DFT results

Q: What does r²SCAN + 3- and 4-phonon and isotope scattering give for C in Fd-3m (remark: not checked against measurements)?
A: The average phonon scattering rate at 4 THz and 300 K is 4.6 ns⁻¹, the average phonon scattering rate at 6 THz and 300 K is 8.8 ns⁻¹, the average phonon scattering rate at 8 THz and 300 K is 13 ns⁻¹, the average phonon scattering rate at 12 THz and 300 K is 19 ns⁻¹, the average phonon scattering rate at 16 THz and 300 K is 21 ns⁻¹ and the average phonon scattering rate at 24 THz and 300 K is 40 ns⁻¹.

Task: estimate the r²SCAN + 3- and 4-phonon and isotope scattering result for wurtzite BeO in P63mc (remark: not checked against measurements).
Answer: average phonon scattering rate at 3 THz and 300 K 12 ns⁻¹, average phonon scattering rate at 4 THz and 300 K 22 ns⁻¹, average phonon scattering rate at 6 THz and 300 K 57 ns⁻¹, average phonon scattering rate at 8 THz and 300 K 85 ns⁻¹, average phonon scattering rate at 12 THz and 300 K 73 ns⁻¹ and average phonon scattering rate at 16 THz and 300 K 89 ns⁻¹

Q: What does HSE06 (partly with r²SCAN force constants) + 3- and 4-phonon and isotope scattering give for cubic ZnTe (remark: not checked against measurements)?
A: The average phonon scattering rate at 0.5 THz and 300 K is 3.2 ns⁻¹, the average phonon scattering rate at 1 THz and 300 K is 6.7 ns⁻¹, the average phonon scattering rate at 1.5 THz and 300 K is 51 ns⁻¹ and the average phonon scattering rate at 2 THz and 300 K is 69 ns⁻¹.

Task: estimate the PBEsol (partly with r²SCAN force constants) + 3- and 4-phonon and isotope scattering result for rock-salt MgO (remark: not checked against measurements).
Answer: average phonon scattering rate at 2 THz and 300 K 53 ns⁻¹, average phonon scattering rate at 3 THz and 300 K 150 ns⁻¹, average phonon scattering rate at 4 THz and 300 K 300 ns⁻¹, average phonon scattering rate at 6 THz and 300 K 310 ns⁻¹, average phonon scattering rate at 8 THz and 300 K 350 ns⁻¹ and average phonon scattering rate at 12 THz and 300 K 550 ns⁻¹